DFT results

Formula  Space group  Method  Computed electronic band gap [eV]
AgCuAl  I4mm  DFT (r2SCAN)  0.0